DFT results

With BLYP, we obtain for the Ag_In defect in cubic indium mononitride (1 in 16) a net spin moment of the cell of 2.072 μB and a largest spin moment on one atom of 0.369 μB.

Calculations on the neutral V_Zn defect (site 4 of 4) in monoclinic Mg4Zn4S7Se [Pm, #6] (32-atom cell) with SCAN+rVV10 yield a net spin moment of the cell of 1.998 μB and a largest spin moment on one atom of 0.457 μB.

Calculations on Fe substituting for Al in AgAlTe2 [I-42d] (25% Fe) with r2SCAN yield a net spin moment of the cell of 5 μB and a largest spin moment on one atom of 3.650 μB.

With rVV10, we obtain for the neutral V_O defect (next to 2 Mn and 1 Pd) in monoclinic MnPdO4 [C2/m, #12] (36-atom cell) (remark: not the ground state) a net spin moment of the cell of 18 μB and a largest spin moment on one atom of 2.586 μB.

With HSE06, we obtain for the Co_Cu defect in tetragonal CuInSiTe4 [I-4, #82] (1 in 5) a net spin moment of the cell of 4 μB and a largest spin moment on one atom of 2.472 μB.

With r2SCAN+rVV10, we obtain for the neutral Li_i defect in trigonal TlNiGaF6 [P312, #149] (27-atom cell) a net spin moment of the cell of 5 μB and a largest spin moment on one atom of 1.507 μB.

Calculations on P substituting for Se in NpOSe [P4/nmm] (1 in 8) with HSE12s yield a net spin moment of the cell of 23.26 μB and a largest spin moment on one atom of 2.895 μB.

With r2SCAN+rVV10, we obtain for the neutral O_i defect in tetragonal lead(II) squarate (PbC4O4) [I41/amd, #141] (36-atom cell) a net spin moment of the cell of 2 μB and a largest spin moment on one atom of 1.568 μB.

With HSE06, we obtain for Sr substituting for V in VPt3 [Pm-3m] (1 in 8) (remark: doubtful) a net spin moment of the cell of 7.21 μB.

Calculations on the Co_Ni defect in tetragonal calcium nickel nitride (CaNiN) [P42/mmc, #131] (1 in 8) with r2SCAN+rVV10 (remark: doubtful) yield a net spin moment of the cell of 0.997 μB.

Calculations on the Cl_Se defect (site 1 of 3) in trigonal CdHgSeTe [P3m1, #156] (1 in 9) with PBE0-1/3 (remark: doubtful) yield a net spin moment of the cell of 0.000 μB and a largest spin moment on one atom of 0.000 μB.

Calculations on the Lu_W defect in alpha-tungstic oxide [P4/nmm, #129] (1 in 8) with r2SCAN yield a net spin moment of the cell of 3 μB and a largest spin moment on one atom of 1.171 μB.

With PBEsol, we obtain for the B_C defect in monoclinic BaCF [C2/m, #12] (1 in 8) (remark: doubtful: the cell isn't fully relaxed) a net spin moment of the cell of 1 μB and a largest spin moment on one atom of 0.173 μB.

With r2SCAN+D3(BJ), we obtain for the Ti_In defect in thortveitite-type indium pyrosilicate (1 in 8) a net spin moment of the cell of 1 μB and a largest spin moment on one atom of 0.761 μB.

With r2SCAN+D3(BJ)-ATM, we obtain for a neutral Pt-on-Ge antisite (site 1 of 3) in Ti4Pt4Ge3Si [Cm] (36-atom cell) (remark: doubtful) a net spin moment of the cell of 2 μB.

Calculations on B substituting for Si in wadsleyite (Mg2SiO4) [Imma] (1 in 4) with r2SCAN-L yield a net spin moment of the cell of 1 μB and a largest spin moment on one atom of 0.555 μB.